Calculated properties

Calculations on SrMn2P2 (P-3m1) (on the lattice of CaMn2P2) with LDA+U yield a near-Fermi-level density of states (DOS, window half-width ≈ 0.2 eV) of 0.875 states/eV per atom, a spin polarisation near the Fermi level of -17.52 % and a maximum site-projected spin moment of 1.288 μB.